Calculated properties

r2SCAN+U gives LiNi4O8 (C2/m) a bulk elastic modulus of 74 GPa.

r2SCAN predicts that Sc2WRe3 (0001) (P6_3/mmc) has a surface energy γ of 2.70 J/m².

r2SCAN+rVV10 predicts that CaCuBi (10-12) (P6_3/mmc) has a surface energy γ of 0.79 J/m².

r2SCAN+U gives CuB2O4 (100) (I-4) a surface energy γ of 1.01 J/m².

HSE06 gives Ag2GeS3 (Cc) a formation enthalpy of -0.31 eV atom⁻¹. In experiments on Ag2GeS3 (Cmc21), the formation enthalpy is -198 kJ/mol (298 K, EMF).

r2SCAN predicts that InMo3O6 (P1) has a formation enthalpy of -1.75 eV atom⁻¹.

r2SCAN with the RPA's correction gives CrB-type ScSi (Cmcm) an average E_f of a set of vacancies after RPA correction of 2.11 eV.

r2SCAN+rVV10 predicts that Li6ZnGeSi2Te2Se8 (P2_1) has a ρ of 3.88 g cm⁻³, a decomposition energy ΔEd (compound minus competing phases) of 34 meV per atom and an E_coh per atom of 3.47 eV atom⁻¹.

r2SCAN+rVV10, against HSE06's band edges predicts that P_S in GeS2 (Ibam) (remark: relaxed again to an a axis 7% shorter than its try's) has a donor depth below Ec of 1.84 eV, an acceptor level above the VBM of 2.06 eV, an ionisation energy of the defect's deepest level with respect to the closer band edge of 1.18 eV, a photon energy ħω_max at the maximum of the defect emission band of 1.73 eV and a classical barrier for nonradiative carrier capture of 2.27 eV.

PBE0 predicts that Ca16Si7PoO32 (Pm) has a calculated electronic band gap of 5.12 eV.

r2SCAN predicts that Mg2TaN3 (P2_1/c) has a net spin moment of 0.00 Bohr magnetons per atom.

r2SCAN+rVV10 predicts that NaSbSe2 (R-3m) has a formation enthalpy of -0.73 eV atom⁻¹.

r2SCAN predicts that TiIr4Ga3 (211) (Im-3m) has a surface energy γ of 1.56 J/m².

HSE06 gives Bi2(TeO3)2IBr (P21/c) a net spin moment of 0.00 Bohr magnetons per atom.

r2SCAN gives Mg2Hf3N2 (R-3m) a formation enthalpy of -1.07 eV atom⁻¹.

r2SCAN predicts that Zn15In2O18 (Amm2) has a ρ of 5.97 g cm⁻³, a decomposition energy ΔEd (compound minus competing phases) of 106 meV per atom and an E_coh per atom of 3.79 eV atom⁻¹.

r2SCAN predicts that Mg2AlSbO6 (R3) has a calculated electronic band gap of 4.44 eV.

PBEsol predicts that Th2RhCu2 (Cmcm) has a ρ of 11.27 g cm⁻³, a decomposition energy ΔEd (compound minus competing phases) of 28 meV per atom and a DOS at the Fermi level of 0.70 per eV per atom.

r2SCAN+U ΔSCF, scaled to measurement predicts that BaCaMgH6 (R3) (remark: in a strongly distorted host) has an est. first 4f-to-5d transition energy of Ce(III) in absorption of 2.23 eV.

r2SCAN gives NiHf2S4 (P-3m1) a net spin moment of 0.00 Bohr magnetons per atom.

PBEsol gives CuZr2N2Se2 (P2/m) a ρ of 6.34 g cm⁻³, a decomposition energy ΔEd (compound minus competing phases) of 85 meV per atom and a DOS at the Fermi level of 0.36 per eV per atom.

HSE06 predicts that Al15Ti8IrO40 (P1) has a calculated electronic band gap of 2.94 eV.

HSE06 predicts that skutterudite Sn3Ir2S3 has a calculated electronic band gap of 1.31 eV.

r2SCAN gives TaPd12Al3 (P4/mmm) a modulus of rigidity (G) of 70 GPa and a Young modulus of 186 GPa.

r2SCAN predicts that Va_Si^{×} in Si25C23 (P3m1) has a net magnetic moment of the vacancy supercell relative to the pristine supercell of 0.00 μB.

r2SCAN gives CsRh5IrAl4Te2 (Pmmm) a mean atomic volume of 19.0 Å³/atom.

r2SCAN+rVV10 gives Ti2ON2 (P1) a formation enthalpy of -2.20 eV atom⁻¹.

HSE06 gives ReN2H (P3m1) a calculated electronic band gap of 0.45 eV.

HSE06 predicts that BiGaS3 (Ama2) has a calculated electronic band gap of 2.41 eV.

RPBE predicts that RhIrGa2 (P4/mmm) (slab: large) has an E_ads(H) from RPBE of -0.46 eV, an E_ads(S) from RPBE of -1.08 eV and a DFT-RPBE ΔΔE_ads(H − S) of 0.63 eV.

r2SCAN gives NaGdSi2N4 (I-4) a mean atomic volume of 11.7 Å³/atom.

HSEsol predicts that KY2AuO4 (P-3m1) has a calculated electronic band gap of 3.61 eV.